## gas-phase protolysis PtH2(CH3)Cp + H2 → PtH3Cp + CH4
ωB97X-D3(BJ) results
Pt–C bond distance (reacting bond, first reactant): 2.06 angstrom
Mayer bond order of the reacting Pt-C bond in the first reactant: 0.91
Hirshfeld charge of Pt in the first reactant: 0.34 e
length of the H-H bond of the second reactant that undergoes reaction: 0.76 angstrom
Mayer bond order for the H-H bond of the second reactant that undergoes reaction: 1.00